DFT results

[r2SCAN and r2SCAN+rVV10] chalcopyrite LiInSe₂: high-frequency relative permittivity = 5.37, ε_ion = 2.85, n = 2.32, optical anisotropy Δn = 0.071, R (below Eg) = 0.158, clamped-ion polarisability = 14.6 Å³ per formula unit [observed: LiInSe2 (Pna21): refractive index 2.2015 (single crystal, at 10000 nm, least principal value, as-grown crystal, n_X)]